Computed values

r2SCAN+rVV10 gives FeCu3 (I4/mmm) a formation energy per atom of 0.15 eV/atom.